DFT results

With a mean-field microkinetic model on RPBE//rev-vdW-DF2 (worse than guessing on published processes), we obtain for thermal ALD of Rh on Rh(211) from Rh(acac)(CO)2, then NH3 (doses: 10 Pa for 2 s then 100 Pa for 10 s, with 5 s purges, acac: acetylacetonate) (remark: this model missed its lab check; every site acts as a step edge in the model; the precursor already loosens a ligand as it lands; the model has no sink for the precursor's carbon, so any that stays limits growth; saturation is unsure, as dense layers rebuild the surface; self-limited growth) a net per-cycle Rh growth at 400 °C of 2.9 atoms/nm².